First-principles data

r²SCAN+rVV10 run on hydroxylated (101) face of α-cristobalite (SiO₂) bearing 4.9 Q³ silanols per nm², etch step (*CH2)2(*O)SiF + H(g) → (*CH2)2SiF• + *OH (H• breaking the Si-O back bond, from the O side; CH2 in place of two of the site's O neighbours), 1.63 nm² cell finished: length of the new O-H bond in the product = 0.97 Å